DFT results

crystal & system & theory & remark & result \\
\hline
a-InGaZnO₄ obtained at a quenching rate of 3 K ps⁻¹ & Zn atom (bonded to 4 O; 3.97 Å from the defect) at an O vacancy (charge 0; the missing O was bonded to 3 Ga; nearest metals Ga at 1.7 Å, Ga at 1.9 Å, Ga at 2.4 Å, Ga at 2.8 Å and Zn at 3.3 Å) & LAK on r2SCAN geometries & such values missed their lab check; a learned potential made the glass & ⁶⁷Zn NMR quadrupolar coupling parameter C_Q 32.0 MHz \\
amorphous oxide with a metal composition of In:Ga:Zn = 4:2:3 & Zn atom (bonded to 5 O at 1.90 to 2.37 Å), defect-free, quenched sample 6 & r2SCAN with semicore states & such values missed their lab check; a learned potential made the glass & ⁶⁷Zn NMR quadrupolar coupling parameter C_Q -26.3 MHz \\
amorphous In-Zn oxide (In:Zn = 1:3) & Zn atom (bonded to 4 O at 1.93 to 1.98 Å), defect-free, quenched sample 4 & r2SCAN with semicore states & such values missed their lab check; a learned potential made the glass & ⁶⁷Zn NMR quadrupolar coupling parameter C_Q 17.4 MHz \\
amorphous oxide with a metal composition of In:Ga:Zn = 1:1:2 & Zn atom (bonded to 4 O; 3.35 Å from the defect) at interstitial H (charge +1; as a hydroxyl; nearest metals Zn at 2.5 Å, Zn at 2.6 Å, In at 2.8 Å, Zn at 2.8 Å and Zn at 2.9 Å) & DFT-r2SCAN & such values missed their lab check; a learned potential made the glass & ⁶⁷Zn NMR quadrupolar coupling parameter C_Q 26.1 MHz; quadrupole asymmetry parameter η 0.19 \\
amorphous In-Ga-Zn oxide (In:Ga:Zn = 1:1:4) & Zn atom (neighbours O at 1.92, 1.96 and 1.98 Å; H at 1.68 Å; nearest metal Zn at 2.89 Å; 1.68 Å from the defect) at an O vacancy holding one H (charge -1; as H on metal; the missing O was bonded to 1 In and 2 Zn; nearest metals Zn at 1.9 Å, Zn at 1.9 Å, In at 2.5 Å, Zn at 3.0 Å and Ga at 3.1 Å) & LAK on r2SCAN geometries & such values missed their lab check; a learned potential made the glass; metals trap two of the electrons, and in HSE06 such forms are almost never as stable as charge +1; includes a lasting rearrangement of the glass & ⁶⁷Zn NMR quadrupolar coupling parameter C_Q 6.9 MHz; quadrupole asymmetry parameter η 0.06 \\
amorphous oxide with a metal composition of In:Ga:Zn = 5:1:6 & Zn atom (bonded to 5 O; 3.06 Å from the defect) at interstitial H (charge -1; as a hydroxyl; nearest metals In at 2.2 Å, Zn at 2.4 Å, Zn at 2.5 Å, In at 2.5 Å and In at 2.9 Å) & DFT-r2SCAN & such values missed their lab check; a learned potential made the glass; metals trap two of the electrons, and in HSE06 such forms are almost never as stable as charge +1; includes a lasting rearrangement of the glass & ⁶⁷Zn NMR quadrupolar coupling parameter C_Q 12.4 MHz; quadrupole asymmetry parameter η 0.79 \\
amorphous oxide of Ga and Zn in the atomic ratio 1:1 & Zn atom (neighbours O at 1.92, 1.94 and 2.14 Å; H at 1.68 Å; nearest metal Zn at 3.05 Å; 1.68 Å from the defect) at an O vacancy holding one H (charge +1; as H on metal; the missing O was bonded to 2 Ga and 2 Zn; nearest metals Zn at 1.8 Å, Zn at 2.0 Å, Ga at 2.5 Å, Zn at 3.0 Å and Ga at 3.0 Å) & HSE06 on r2SCAN geometries & such values missed their lab check; a learned potential made the glass & ⁶⁷Zn NMR quadrupolar coupling parameter C_Q 17.3 MHz; quadrupole asymmetry parameter η 0.54 \\
amorphous oxide with a metal composition of In:Ga:Zn = 2:1:1 & Zn atom (bonded to 4 O; 3.22 Å from the defect) at an O vacancy holding two H (charge +2; as one H on metal and a hydroxyl; the missing O was bonded to 2 In and 2 Zn; nearest metals Zn at 1.9 Å, In at 2.2 Å, In at 2.2 Å, Zn at 2.6 Å and Zn at 3.5 Å) & LAK on r2SCAN geometries & such values missed their lab check; a learned potential made the glass & ⁶⁷Zn NMR quadrupolar coupling parameter C_Q 14.4 MHz \\
amorphous oxide with a metal composition of In:Ga:Zn = 1:2:1 & Zn atom (bonded to 4 O; 3.67 Å from the defect) at an O vacancy (charge 0; the missing O was bonded to 2 Ga and 1 Zn; nearest metals Ga at 1.5 Å, Ga at 1.6 Å, Zn at 2.1 Å, Zn at 3.4 Å and Ga at 3.5 Å) & DFT-r2SCAN & such values missed their lab check; a learned potential made the glass; the sign means little, as η is near 1 & ⁶⁷Zn NMR quadrupolar coupling parameter C_Q -24.8 MHz; quadrupole asymmetry parameter η 0.94 \\
amorphous oxide with a metal composition of In:Ga:Zn = 2:1:2 & Zn atom (bonded to 4 O at 1.95 to 2.07 Å), defect-free, quenched sample 3 & HSE06 on r2SCAN geometries & such values missed their lab check; a learned potential made the glass & ⁶⁷Zn NMR quadrupolar coupling parameter C_Q 26.9 MHz \\
amorphous In-Ga-Zn oxide (In:Ga:Zn = 1:3:6) & Zn atom (bonded to 4 O; 2.76 Å from the defect) at an O vacancy holding two H (charge 0; as two H on metals; the missing O was bonded to 1 Ga and 3 Zn; nearest metals Ga at 1.9 Å, Zn at 2.0 Å, Zn at 2.0 Å, Zn at 2.3 Å and Ga at 3.4 Å) & LAK on r2SCAN geometries & such values missed their lab check; a learned potential made the glass & ⁶⁷Zn NMR quadrupolar coupling parameter C_Q 37.1 MHz \\